TaMnCoAl (space group F-43m) by r²SCAN -> a 5.898 Å, D_calc 10.42 g/cm3, average nearest-neighbor distance 2.554 Å, Al–neighbour distance averaged over the 8 closest atoms 2.554 Å